Simulation summary

We ran r2SCAN+U on NaPuVF6 (P-31c) and found that its NN V–F separation is 2.08 Å, its NN Na–F separation is 2.25 Å and its NN Pu–F separation is 2.31 Å.
We ran DFT (r2SCAN) on Al₅Rh₃Y₂ (#36) and found that its NN Rh–Al separation is 2.50 Å and its NN Y–Rh separation is 2.68 Å.
We ran r2SCAN+U on MnAlO4 (I41md) and found that its NN Mn–O separation is 1.85 Å and its NN Al–O separation is 1.87 Å.
When Ta2WFe (P4/mmm) is calculated with DFT (r2SCAN), the NN Ta–Fe separation is 2.71 Å and the NN Ta–W separation is 2.76 Å.
When B₂BaRh₃ (#191) is calculated with DFT (r2SCAN), the NN Rh–B separation is 2.22 Å and the d_NN(Ba–Ba) is 2.96 Å.
We ran DFT (r2SCAN) on La2RhGe2 (C2/m) and found that its d_NN(Ge–Ge) is 2.51 Å, its NN Rh–Ge separation is 2.54 Å, its NN La–Rh separation is 2.97 Å and its NN La–Ge separation is 3.09 Å.
We ran DFT (r2SCAN) on AsBrEuO₂ (#11) and found that its NN As–O separation is 1.76 Å, its NN Eu–O separation is 2.47 Å and its NN Eu–Br separation is 3.05 Å.
We ran r2SCAN+U+rVV10 on BrI₃V₂ (#12) and found that its NN V–Br separation is 2.67 Å and its NN V–I separation is 2.83 Å.
We ran DFT (r2SCAN) on CsCuIrS₃ (#11) and found that its NN Cu–S separation is 2.29 Å, its NN Ir–S separation is 2.35 Å and its NN Cs–S separation is 3.45 Å.
We ran r2SCAN+U+rVV10 on Cl₈CsCu₂Pt (#148) and found that its NN Cu–Cl separation is 2.19 Å, its NN Pt–Cl separation is 2.34 Å and its NN Cs–Cl separation is 3.59 Å.
When Ag₂BiSe₄Sn (#160) is calculated with DFT (r2SCAN), the NN Ag–Se separation is 2.72 Å, the NN Sn–Se separation is 2.84 Å and the NN Bi–Se separation is 2.92 Å.
When RbBa2ReN4 (Pmn21) is calculated with DFT (r2SCAN), the NN Re–N separation is 1.81 Å, the NN Ba–N separation is 2.70 Å and the NN Rb–N separation is 2.75 Å.
When Au₂IRb₃ (#139) is calculated with DFT (r2SCAN), the NN Rb–Au separation is 3.47 Å and the NN Rb–I separation is 3.57 Å.
We ran DFT (r2SCAN) on Al₂₄Pd₉Sc₄ (#2) and found that its NN Pd–Al separation is 2.45 Å and its NN Sc–Al separation is 2.98 Å.
We ran DFT (r2SCAN) on Ca3Rh2H12 (P-3m1) and found that its NN Rh–H separation is 1.64 Å and its NN Ca–H separation is 2.41 Å.
We ran DFT (r2SCAN) on B₂EuGa₂O₇ (#5) and found that its NN B–O separation is 1.37 Å, its NN Ga–O separation is 1.76 Å and its NN Eu–O separation is 2.52 Å.